Simulation summary

crystal, case, method, average Fe–C(ligand) bond length [Å], average iron–water bond length [Å], number of hydrogen bonds accepted from the solute by outer-shell water molecules, number of HOH···solute hydrogen bonds from the outer waters
[Fe(CN)4(H2O)2]− in water, "octahedral, doublet, ligand bound by 4 C; ligand, in any protonation state: cyanide", B3LYP-D4/C-PCM with 12 explicit outer waters, 1.943, 1.990, 4, 6
[Fe(CN)(H2O)5]⁺(aq), "octahedral, quintet, ligand bound by 1 C; ligand, in any protonation state: cyanide", B3LYP-D4/C-PCM with 12 explicit outer waters, 2.132, 2.202, 10, 7
[Fe(CN)3(H2O)3] in aqueous solution, "octahedral, doublet, ligand bound by 3 C; ligand, in any protonation state: cyanide", B3LYP-D4/C-PCM with 12 explicit outer waters, 1.926, 1.980, 6, 3